According to r2SCAN+rVV10, C12H12N2O5 (P-1, triclinic) has a nearest neighbours (C–H) of 1.08 Å, a nearest neighbours (C–O) of 1.22 Å, a nearest neighbours (O–N) of 1.23 Å, a nearest neighbours (C–C) of 1.38 Å and a nearest neighbours (C–N) of 1.38 Å. According to r2SCAN+rVV10, CsSbSe2 (P21/c) has a nearest neighbours (Sb–Se) of 2.55 Å and a nearest neighbours (Cs–Se) of 3.64 Å. At the r²SCAN level, Th2PON (P3m1) shows a nearest neighbours (Th–N) of 2.35 Å, a nearest neighbours (Th–O) of 2.41 Å and a nearest neighbours (Th–P) of 2.97 Å. According to r²SCAN, YMn2Ga2C (P4/mmm, tetragonal) has a nearest neighbours (Mn–C) of 2.02 Å, a nearest neighbours (Ga–Ga) of 2.41 Å and a nearest neighbours (Y–C) of 2.78 Å. At the r2SCAN+rVV10 level, La6Bi2TeSe3 (C2/m) shows a nearest neighbours (La–Se) of 3.07 Å, a nearest neighbours (La–Bi) of 3.24 Å and a nearest neighbours (La–Te) of 3.26 Å. According to r²SCAN, SrTiPd6 (P4/mmm) has a nearest neighbours (Pd–Pd) of 2.70 Å, a nearest neighbours (Ti–Pd) of 2.70 Å and a nearest neighbours (Sr–Pd) of 2.87 Å. According to r2SCAN+rVV10, La7FeBr12 (R-3, rhombohedral) has a nearest neighbours (La–Fe) of 2.77 Å and a nearest neighbours (La–Br) of 3.03 Å. According to r2SCAN+U, AgBiCoF6 (P-31c, trigonal) has a nearest neighbours (Co–F) of 2.05 Å, a nearest neighbours (Bi–F) of 2.28 Å and a nearest neighbours (Ag–F) of 2.46 Å. According to r²SCAN, Sc2Ni2Zn3 (C2/m, monoclinic) has a nearest neighbours (Ni–Zn) of 2.43 Å and a nearest neighbours (Sc–Ni) of 2.59 Å. At the r²SCAN level, Cu5ZnAl2 (I4_1/amd, tetragonal) shows a nearest neighbours (Cu–Al) of 2.51 Å, a nearest neighbours (Cu–Cu) of 2.52 Å and a nearest neighbours (Cu–Zn) of 2.53 Å. At the r²SCAN level, Rb3Sr2TaO6 (C2/m, monoclinic) shows a nearest neighbours (Ta–O) of 2.03 Å, a nearest neighbours (Sr–O) of 2.52 Å and a nearest neighbours (Rb–O) of 2.79 Å. At the r²SCAN level, ZrNi5P2 (Immm, orthorhombic) shows a nearest neighbours (Ni–P) of 2.13 Å and a nearest neighbours (Zr–P) of 2.77 Å. At the r²SCAN level, Mn5Si3 (I4/mcm, tetragonal) shows a nearest neighbours (Si–Si) of 2.40 Å and a nearest neighbours (Mn–Si) of 2.41 Å. At the r²SCAN level, LiGaSnF6 (P312) shows a nearest neighbours (Ga–F) of 1.90 Å, a nearest neighbours (Li–F) of 2.01 Å and a nearest neighbours (Sn–F) of 2.42 Å. At the r²SCAN level, YZn3 (Cmcm, orthorhombic) shows a nearest neighbours (Zn–Zn) of 2.50 Å and a nearest neighbours (Y–Zn) of 2.99 Å. According to r²SCAN, MoCrAl2B2 (Amm2, orthorhombic) has a nearest neighbours (B–B) of 1.76 Å, a nearest neighbours (Al–B) of 2.16 Å, a nearest neighbours (Cr–B) of 2.23 Å and a nearest neighbours (Mo–B) of 2.31 Å. At the r2SCAN+rVV10 level, C10H7BrN2 (P21/c) shows a nearest neighbours (H–N) of 1.01 Å, a nearest neighbours (C–H) of 1.08 Å, a nearest neighbours (C–N) of 1.16 Å, a nearest neighbours (C–C) of 1.37 Å and a nearest neighbours (C–Br) of 1.91 Å. According to r2SCAN+rVV10, KLi2AcSb2 (P-3m1, trigonal) has a nearest neighbours (Li–Sb) of 2.80 Å, a nearest neighbours (Ac–Sb) of 3.43 Å and a nearest neighbours (K–Li) of 3.49 Å. According to r2SCAN+U, RbLa2CoO5 (P4/mbm) has a nearest neighbours (Co–O) of 1.84 Å, a nearest neighbours (La–O) of 2.41 Å and a nearest neighbours (Rb–O) of 2.87 Å. At the r²SCAN level, Au5Ge2Sb2 (C2/m, monoclinic) shows a nearest neighbours (Au–Ge) of 2.58 Å and a nearest neighbours (Au–Sb) of 2.71 Å. According to r²SCAN, Cs2B12H12 (caesium dodecaborate) (Fm-3, cubic) has a nearest neighbours (B–H) of 1.20 Å and a nearest neighbours (Cs–H) of 3.13 Å. At the r²SCAN level, LiTl(NO3)2 (C2/c, monoclinic) shows a nearest neighbours (N–O) of 1.25 Å, a nearest neighbours (Li–O) of 2.03 Å and a nearest neighbours (Tl–O) of 2.76 Å. At the r²SCAN level, Ca2Mg15In2 (R-3m, rhombohedral) shows a nearest neighbours (Mg–Mg) of 2.97 Å, a nearest neighbours (In–In) of 3.05 Å and a nearest neighbours (Ca–In) of 3.49 Å. At the r²SCAN level, Ca2RuAl3 (P6_3/mmc, hexagonal) shows a nearest neighbours (Al–Al) of 2.65 Å, a nearest neighbours (Ru–Al) of 2.67 Å and a nearest neighbours (Ca–Al) of 3.15 Å.